amorphous HfO2 with 6.7 OH per nm², reaction O-[C3H9Si]* + InMe3 → O-InMe2* + [C3H9Si]Me (InMe3 = trimethylindium) at a full inhibitor layer of (dimethylamino)trimethylsilane (bound by SiMe3(NMe2) + H* → SiC3H9* + C2H7N; 2.5 per nm²), 1.19 nm² cell, gas at 10 Pa / transition-state theory on rev-vdW-DF2//r2SCAN+rVV10 (remark: not checked against measurements; from a constrained structure, not a true saddle; one patch of a glass that a learned potential made; with estimated vibrations) / log10 of the net rate per site in s⁻¹, ignoring competing reactions (150 °C) -19.2 / log10 of the net rate per site in s⁻¹, ignoring competing reactions (250 °C) -16.3 / log10 of the net rate per site in s⁻¹, ignoring competing reactions (350 °C) -14.2
amorphous SiO₂ surface bearing 4.1 OH groups per nm², reaction O-H* + Ru(EtCp)(NC4H4) → O-Ru(NC4H4)* + EtCpH (Ru(EtCp)(NC4H4) = (ethylcyclopentadienyl)(pyrrolyl)ruthenium), 1.45 nm² cell, gas at 10 Pa / transition-state theory on rev-vdW-DF2//r2SCAN+rVV10 (remark: this method missed its lab check on sticking probabilities; a lower path may exist; an upper limit; one patch of a glass that a learned potential made; the adsorbed and transition states count from slightly different forms of the surface; the reference surface relaxed to a lower form; the slab has a lower form) / log10 of the net rate per site in s⁻¹, ignoring competing reactions (150 °C) -17.6 / log10 of the net rate per site in s⁻¹, ignoring competing reactions (250 °C) -12.2 / log10 of the net rate per site in s⁻¹, ignoring competing reactions (350 °C) -9.5 / log10 of the net rate per site in s⁻¹, ignoring competing reactions (450 °C) -7.7